Simulation summary

Formula & Space group & Method & Computed bandgap energy [eV] & expt. \\
\hline
Ti2VTe4 & Cm, monoclinic & HSE06 hybrid DFT & 0.45 & - \\
Sr2NF & R3m & HSE06 hybrid DFT & 2.45 & - \\
KTl2YCl6 & P2_1/c, monoclinic & HSE06 hybrid DFT & 5.29 & - \\
C18H14ClP & P-1 & HSE06 hybrid DFT & 4.17 & - \\
Nb5W4Mn & P4/mmm, tetragonal & r2SCAN meta-GGA & 0.00 & - \\
Sr2CaP2 & Ibam, orthorhombic & r²SCAN+rVV10 & 1.55 & - \\
Mg8GaAl2 & Immm, orthorhombic & r2SCAN meta-GGA & 0.00 & - \\
Ag3Au3Ga2 & Cmcm, orthorhombic & r2SCAN meta-GGA & 0.00 & - \\
monoclinic Lu2O3 & C2/m & HSE06 hybrid DFT & 5.72 & Lu2O3 (Ia-3): band gap 5.5 eV \\
ordered LiGa0.5Al0.5Te2 & I-4, tetragonal & HSE06 hybrid DFT & 2.49 & - \\
BaMgRuIn2 & P4/mmm, tetragonal & r2SCAN meta-GGA & 0.00 & - \\
LiCm2OsO6 & P2_1/c, monoclinic & r2SCAN meta-GGA & 1.04 & - \\